Compound & Symmetry & System & Method & Remark & Result \\
\hline
trigonal Hf4S3Se3Te2 & P3m1 & - & HSE06+D3(BJ) & - & D(E) averaged from about 0.4 eV below to about 0.4 eV above EF 0.127 states/eV per atom \\
rhombohedral InGa3N4 & R3m & carbon substituting for nitrogen (site 3 of 4), C doping level: 25% & r²SCAN & - & calculated HOMO-LUMO gap 0.000 eV \\
orthorhombic Ti2Zn3Al3 & Pmmm & - & optB88-vdW & doubtful: the average over energy may be far from the value at the Fermi level itself, and can even change the other way & D(E) averaged from about 0.4 eV below to about 0.4 eV above EF 0.357 states/eV per atom \\
trirutile-type lithium hexafluorogermanate & - & (100) surface, 9.2 Å thick film & r2SCAN+rVV10 & - & calculated VBM–CBM gap 3.99 eV \\
hexagonal Ca3ZnAl3Ge2 & P-62m & (10-10) surface, 12.1 Å thick film & HSE & doubtful: it includes the strain energy of another functional's geometry & E_surf 0.90 J/m² \\
tetragonal Mg5Rh4In & P4/mmm & - & PET-OMat-S (machine-learned potential) & - & lowest zone-center optical phonon frequency (negative if imaginary) 54.20 cm-1 \\
Mn3Au4 & I4/mmm & (110) surface, 9.3 Å film & GGA-PBEsol & not the ground state & D(E) averaged from about 0.2 eV below to about 0.2 eV above EF 0.562 states/eV per atom; spin polarisation in the vicinity of the Fermi level -37.50 %; maximum site-projected spin moment 4.054 μB \\
infinite-layer CaCuO2 & - & cobalt substituting for copper, 1 out of 8 & r²SCAN & - & unit cell dimension a 3.843 Å; c 3.159 Å; average of the 4 shortest interatomic distances from the doping site 1.883 Å; ΔV_atom/V_atom 0.382 % \\